Computed values

r2SCAN+rVV10 gives a free-standing (100) film of 6 cation layers cut from antipolar orthorhombic (Pbca) Hf0.5Zr0.5O2 (indexed on a 10.0 × 5.2 × 5.1 Å cell, Hf and Zr in alternate planes, with 1 × (3 O replaced by 2 N) on each face per 27 Å² cell) (remark: not checked against measurements) a surface stress component parallel to the 5.06 Å lattice vector (positive = tensile) of -3.81 N/m, a surface stress component perpendicular to the 5.06 Å axis (positive in tension) of -1.52 N/m and an abs. shear surface stress (along the 5.06 Å cell axis) of 0.85 N/m.